Simulation summary

- K4Ag3F10 in I4/mmm, #139: HSE computed band gap 0.00 eV
- Cu4ScSe4 in I-42m: r²SCAN field gradient Vzz (Sc) -0.11 ×10²¹ V/m², field gradient's asymmetry (Sc) 0.00, quadrupole coupling size (Sc) 0.611 MHz, highest NQR line (Sc) 0.131 MHz, field gradient Vzz (Se) -4.88 ×10²¹ V/m², field gradient's asymmetry (Se) 0.03
- Pb3Bi2Te6 in R-3m: HSE computed band gap 1.00 eV
- CaMgGe2 in Pnma, #62: r²SCAN permittivity at 633 nm (ε1) 10, permittivity at 633 nm (ε2) 13
- Th9PaO20 in P-1, #2: r²SCAN sizes of spin moments (with spin-orbit coupling, Pa) 0.67 μB, net spin moment (with spin-orbit coupling) 0.91 μB per formula unit
- MgV3O4F4 in Pm, #6: r2SCAN+U mean Bader basin volume (Mg) 4.5 Å³, mean Bader basin volume (V) 7.8 Å³, mean Bader basin volume (O) 13.5 Å³, mean Bader basin volume (F) 14.4 Å³
- GaCrSbO6 in P42nm: r2SCAN+U distance to the next valence band of its spin 0.02 eV
- Nb5Fe4Si4 in I4/m, #87: r²SCAN shear modulus 98.8 GPa, Young's modulus 253 GPa, Poisson ratio 0.28, density 7.10 g/cm³, hydrostatic bulk modulus 192 GPa, universal anisotropy index 0.22
- Tl2PbIn2Br6 in C2/m, #12: r2SCAN+rVV10 mean Bader basin volume (Tl) 32.4 Å³, mean Bader basin volume (Pb) 25.2 Å³, mean Bader basin volume (In) 31.7 Å³, mean Bader basin volume (Br) 39.0 Å³
- cubic perovskite RbSrCl3: r2SCAN+rVV10 gap slope with pressure 92.7 meV/GPa, computed gap slope with log volume -2.25 eV, computed least direct gap slope with log volume -1.90 eV, hydrostatic bulk modulus 24.3 GPa
- Ir2HfIn in I4/mmm, #139: r²SCAN electrons per atom (filled shells, In 5p) 2.3, band centre from the Fermi level (filled shells, In 5p) -4.16 eV
- Ti3Fe5As4 in Pm, #6: r²SCAN electrons per atom (filled shells, As 4p) 4.0, band centre from the Fermi level (filled shells, As 4p) -5.06 eV
- Cr4O3F9 in P1, #1: HSE computed band gap 1.85 eV
- Ti4AgIn5 in P4/mmm, #123: r²SCAN mean Bader basin volume (Ti) 14.0 Å³, mean Bader basin volume (Ag) 19.3 Å³, mean Bader basin volume (In) 23.4 Å³
- Cs2TcP2 in Ibam, #72: r2SCAN+rVV10 mean Bader charge (Cs) 0.73 e, mean Bader charge (Tc) 0.36 e, mean Bader charge (P) -0.91 e
- Rb3GaPb4 in Pmmn, #59: r²SCAN nearest neighbours (Ga–Pb) 2.84 Å, nearest neighbours (Rb–Ga) 3.63 Å, nearest neighbours (Rb–Pb) 3.67 Å